Computed values

Fr3CrH6 in Fm-3m by r²SCAN => density of states effective mass for electrons 1.0 m_e, conduction band effective density of states Nc at room temperature 2.7e+19 cm^-3, gap to the next-higher conduction band in the same spin channel 0.56 eV, effective hole mass for density of states calculations 35 m_e, effective DOS Nv (T = 300 K) 5.2e+21 cm^-3, energy separation to the next valence band of the same spin 0.00 eV
Cu(H3PO4)2(H2PO4)2 in P-1 by r2SCAN+rVV10 => density of states effective mass for electrons 18 m_e, conduction band effective density of states Nc at room temperature 1.9e+21 cm^-3, gap to the next-higher conduction band in the same spin channel 3.57 eV, effective hole mass for density of states calculations 19 m_e, effective DOS Nv (T = 300 K) 2e+21 cm^-3, energy separation to the next valence band of the same spin 0.15 eV
LiTlIrF6 in C2/c by r²SCAN => density of states effective mass for electrons 24 m_e, conduction band effective density of states Nc at room temperature 3e+21 cm^-3, gap to the next-higher conduction band in the same spin channel 0.03 eV, effective hole mass 20 m_e, effective hole mass for density of states calculations 13 m_e, effective DOS Nv (T = 300 K) 1.1e+21 cm^-3
Rb2AgRhBr6 in P-3m1 by r2SCAN+rVV10 => density of states effective mass for electrons 2.7 m_e, conduction band effective density of states Nc at room temperature 1.1e+20 cm^-3, energy of the next conduction band above the lowest one 0.45 eV, effective hole mass 3.0 m_e, effective hole mass for density of states calculations 5.6 m_e, effective DOS Nv (T = 300 K) 3.3e+20 cm^-3
Bi5CuS8 in C2 by r²SCAN => density of states effective mass for electrons 0.48 m_e, conduction band effective density of states Nc at room temperature 8.3e+18 cm^-3, energy of the next conduction band above the lowest one 0.63 eV, effective hole mass 0.73 m_e, effective hole mass for density of states calculations 1.4 m_e, effective DOS Nv (T = 300 K) 4.1e+19 cm^-3
MgHg(SO4)2 in C2/m by r²SCAN => density of states effective mass for electrons 0.90 m_e, conduction band effective density of states Nc at room temperature 2.1e+19 cm^-3, energy of the next conduction band above the lowest one 4.09 eV, effective hole mass 2.2 m_e, effective hole mass for density of states calculations 2.3 m_e, effective DOS Nv (T = 300 K) 8.9e+19 cm^-3
Fr2TaSCl5 in I4mm by r2SCAN+rVV10 => density of states effective mass for electrons 2.6 m_e, conduction band effective density of states Nc at room temperature 1.1e+20 cm^-3, energy of the next conduction band above the lowest one 0.64 eV, effective hole mass 3.5 m_e, effective hole mass for density of states calculations 5.2 m_e, effective DOS Nv (T = 300 K) 3e+20 cm^-3
Pa(BH4)3 in Fm-3c by r²SCAN => density of states effective mass for electrons 3.4 m_e, conduction band effective density of states Nc at room temperature 1.5e+20 cm^-3, gap to the next-higher conduction band in the same spin channel 0.00 eV, opposite-spin CB edge relative to the overall CB minimum 0.34 eV, effective hole mass 12 m_e, effective hole mass for density of states calculations 16 m_e